Calculated properties

When Hf on Zr's site next to Mg on Zr's site in monoclinic ZrO2 in P21/c (charge 0) is calculated with r2SCAN (remark: such values missed their lab check), the defect-induced change in the 1s binding energy of one oxygen atom 1.3 Å from the center of the defect (initial-state model, relative to the perfect crystal) is -0.48 eV, the defect-induced change in the 1s binding energy of one oxygen atom 1.4 Å from the center of the defect (initial-state model, relative to the perfect crystal) is -0.30 eV, the defect-induced change in the 1s binding energy of one oxygen atom 2.4 Å from the center of the defect (initial-state model, relative to the perfect crystal) is -0.11 eV, the mean initial-state O 1s binding energy shift from the pristine crystal for 2 atoms at 2.9 Å from the defect centre, 3rd highest in value of 3 inequivalent sets there is -0.41 eV, the initial-state O 1s core-level binding energy shift relative to the pristine crystal for an atom 2.9 Å from the defect center (2nd highest value among 3 inequivalent site types at that distance) is -0.19 eV and the O 1s binding energy shift from the defect-free crystal in the initial-state approximation, for one atom 2.9 Å from the defect centre (highest value of 3 site types at this distance) is -0.13 eV.
When the complex formed by hafnium-site strontium and the oxygen vacancy (Sr_Hf–V_O) in monoclinic HfO₂ (defect charge 0, O site with CN = 3, host d(O–Hf) = 2.04–2.14 Å) is calculated with r2SCAN (remark: such values missed their lab check), the initial-state O 1s core-level binding energy shift relative to the pristine crystal for an atom 3.0 Å from the defect center (2nd highest value among 3 inequivalent site types at that distance) is 0.32 eV, the O 1s binding energy shift from the defect-free crystal in the initial-state approximation, for one atom 3.0 Å from the defect centre (highest value of 3 site types at this distance) is 0.64 eV, the defect-induced change in the 1s binding energy of one oxygen atom 3.2 Å from the center of the defect (initial-state model, relative to the perfect crystal) is 0.09 eV, the initial-state O 1s BE shift vs. the perfect crystal (avg. of 2 atoms, 3.3 Å from defect center) is -0.53 eV, the defect-induced change in the 1s binding energy of one oxygen atom 4.0 Å from the center of the defect (initial-state model, relative to the perfect crystal) is 0.10 eV and the defect-induced change in the 1s binding energy of one oxygen atom 5.0 Å from the center of the defect (initial-state model, relative to the perfect crystal) is 0.57 eV.
We ran r2SCAN on the complex formed by oxygen-site fluorine and hafnium-site yttrium (F_O–Y_Hf) in ordered Hf₀.₅Zr₀.₅O₂ in Pc (polar orthorhombic, layer-by-layer Hf/Zr ordering on (001), defect charge -2, O site (nearest neighbors: 2 Zr at 2.04–2.16 Å, 1 Hf at 2.13 Å)) (remark: such values missed their lab check) and found that its initial-state chemical shift of the oxygen 1s binding energy, referenced to the perfect lattice, for the atom with the higher value of 2 distinct kinds lying 3.2 Å from the centre of the defect is -0.14 eV, its defect-induced change in the 1s binding energy of one oxygen atom 3.3 Å from the center of the defect (initial-state model, relative to the perfect crystal) is -0.36 eV, its defect-induced change in the 1s binding energy of one oxygen atom 3.4 Å from the center of the defect (initial-state model, relative to the perfect crystal) is -0.31 eV, its defect-induced change in the 1s binding energy of one oxygen atom 3.5 Å from the center of the defect (initial-state model, relative to the perfect crystal) is -0.18 eV, its defect-induced change in the 1s binding energy of one oxygen atom 3.7 Å from the center of the defect (initial-state model, relative to the perfect crystal) is -0.24 eV and its defect-induced change in the 1s binding energy of one oxygen atom 3.8 Å from the center of the defect (initial-state model, relative to the perfect crystal) is 0.03 eV.
When the complex formed by lanthanum-site strontium and a hydrogen interstitial defect (Sr_La–Hᵢ) in rhombohedral LaAlO₃ (charge state 0) is calculated with r2SCAN (remark: such values missed their lab check), the defect-induced change in the 1s binding energy of one oxygen atom 3.2 Å from the center of the defect (initial-state model, relative to the perfect crystal) is -0.16 eV, the defect-induced change in the 1s binding energy of one oxygen atom 3.3 Å from the center of the defect (initial-state model, relative to the perfect crystal) is -0.05 eV, the defect-induced change in the 1s binding energy of one oxygen atom 3.5 Å from the center of the defect (initial-state model, relative to the perfect crystal) is -0.03 eV, the initial-state ΔE_B(O 1s), defective minus perfect crystal, for a single atom 3.7 Å from the defect centre (lower signed value of 2 site types there) is -0.06 eV, the initial-state chemical shift of the oxygen 1s binding energy, referenced to the perfect lattice, for the atom with the higher value of 2 distinct kinds lying 3.7 Å from the centre of the defect is 0.01 eV and the defect-induced change in the 1s binding energy of one oxygen atom 4.1 Å from the center of the defect (initial-state model, relative to the perfect crystal) is 0.15 eV.
When the complex formed by aluminum-site calcium and aluminum-site hafnium (Ca_Al–Hf_Al) in alpha-Al₂O₃ in R-3c (charge state -2) is calculated with r2SCAN (remark: such values missed their lab check), the defect-induced change in the 1s binding energy of one oxygen atom 3.1 Å from the center of the defect (initial-state model, relative to the perfect crystal) is -1.06 eV, the initial-state ΔE_B(O 1s), defective minus perfect crystal, for a single atom 3.3 Å from the defect centre (lower signed value of 2 site types there) is -1.41 eV, the initial-state chemical shift of the oxygen 1s binding energy, referenced to the perfect lattice, for the atom with the higher value of 2 distinct kinds lying 3.3 Å from the centre of the defect is -1.30 eV, the defect-induced change in the 1s binding energy of one oxygen atom 3.5 Å from the center of the defect (initial-state model, relative to the perfect crystal) is -1.49 eV and the defect-induced change in the 1s binding energy of one oxygen atom 3.9 Å from the center of the defect (initial-state model, relative to the perfect crystal) is -1.28 eV.